Calculated properties

cubic CaF2 (calcium difluoride) in No. 225 (fluorite, sheared on the (001) plane in the [110] direction, all other stresses relaxed to zero) was studied in DFT-r2SCAN, where its distance between the Ca-F neighbours that the load stretches most (at 17.5% shear strain) equals 2.542 Å.